Computed values

| Crystal | Space group | Theory | Compression modulus [GPa] |
|---|---|---|---|
| CuHPO4 | #148 | DFT-r2SCAN | 44 |